Simulation summary

## 4H-SiC (P63mc, no. 186), La-on-C substitution (La_{C}), 4H polytype, off-center La on the hexagonal C site, charge state +3, free-carrier scattering neglected, defect concentration 1×10²⁰ cm⁻³, directionally averaged
r2SCAN + T-matrix and Boltzmann transport results
remark: this method missed its lab check on dopants that give free carriers; the defect's scattering is probably a little low
LTC at 300 K with the defect modelled solely by changes in interatomic force constants: 154 W/(m K)